Calculated properties

crystal & symmetry & method & remark & result \\
\hline
Na6CaO4 & P63mc & DFT-r2SCAN & - & atomic volume 14.5 Å³ per atom \\
Ca2Pd4CuGa3 & #115 & DFT-r2SCAN & - & modulus of rigidity (G) 24.5 GPa; Young modulus 67.9 GPa; ν 0.38; ρ 7.08 g/cm^3; modulus of hydrostatic compression 97.0 GPa; universal elastic anisotropy index 0.67 \\
Sc3CSb & #65 & DFT-r2SCAN & - & PDOS(EF) of scandium 3d orbitals per eV per atom of Sc 0.72; PDOS(EF) of carbon 2p orbitals per eV per atom of C 0.059; PDOS(EF) of antimony 5s orbitals per eV per atom of Sb 0.009; PDOS(EF) of antimony 5p orbitals per eV per atom of Sb 0.075 \\
Ag2Au7Ge2 & #71 & DFT-r2SCAN & - & unscreened Drude plasma energy 5.70 eV; minimum unscreened plasma energy over polarizations 5.65 eV; plasmonic FOM (−Re ε/Im ε) at 633 nm 0.91; αs (opaque sample) 25 %; luminous transmittance of a 10 nm thick film 27 %; width of the hyperbolic region 0.00 eV \\
Ca3TmSb3 & #9 & r2SCAN+rVV10 & 4f levels left out & calculated minimum direct energy gap 1.04 eV; calculated band gap including spin-orbit coupling 0.59 eV; calculated lowest direct bandgap including spin-orbit interaction 0.83 eV \\
Ir7Zn5B3 & #51 & DFT-r2SCAN & - & resistivity × MFP, worst axis 47.7 ×10⁻¹⁶ Ω m² \\
SrTiAsF & P4/nmm & DFT-r2SCAN & - & PDOS(EF) of strontium 4d orbitals per eV per atom of Sr 0.069; PDOS(EF) of titanium 3d orbitals per eV per atom of Ti 0.66; PDOS(EF) of arsenic 4s orbitals per eV per atom of As 0.004; PDOS(EF) of arsenic 4p orbitals per eV per atom of As 0.022; PDOS(EF) of fluorine 2p orbitals per eV per atom of F 0.002 \\
Tl3PO3S & P63 & DFT-HSE06 & - & calculated minimum direct energy gap 3.26 eV; calculated band gap including spin-orbit coupling 2.92 eV; calculated lowest direct bandgap including spin-orbit interaction 3.08 eV \\
VCoPdPt & #119 & DFT-r2SCAN & - & magnetic moment per atom 0.07 μB per atom \\
Rb3HgZn2F9 & #164 & r2SCAN shifted to the HSE06 gap & - & direct absorption onset at α = 1 μm⁻¹ 5.26 eV; calculated E_onset − Eg 1.02 eV; direct absorption onset at α = 10 μm⁻¹ 6.21 eV; direct optical absorption coefficient α at λ = 589 nm 0.00 per μm; ideal PCE at 0.5 μm absorber thickness (direct transitions only) 0.0 % \\
Rh2ZnIn5 & #84 & DFT-r2SCAN & - & second-order elastic constant C11 155 GPa; second-order elastic constant C12 59.9 GPa; second-order elastic constant C13 72.7 GPa; second-order elastic constant C33 115 GPa; second-order elastic constant C44 55.3 GPa; second-order elastic constant C66 45.6 GPa \\
MgGaAl & #62 & DFT-r2SCAN & - & formation energy from the elements -0.12 eV per atom \\